Calculated properties

r²SCAN run on ordered Hf0.5Zr0.5O2 [Pc, no. 7], nearest-neighbor Ga_Hf–V_O pair, polar o-phase, (001) planes stacked Hf/Zr/Hf/Zr, q = -3, O site with 2 × d(Hf–O) of 2.04–2.14 Å and 1 × d(Zr–O) of 2.17 Å (remark: such values missed their lab check, which had only other elements) finished: Zr 3d XPS binding energy shift from the pristine host (initial-state approximation, one atom 3.0 Å away from the defect center) = -0.57 eV, Zr 3d XPS binding energy shift from the pristine host (initial-state approximation, one atom 3.2 Å away from the defect center) = -1.12 eV, Zr 3d XPS binding energy shift from the pristine host (initial-state approximation, one atom 3.9 Å away from the defect center) = -0.63 eV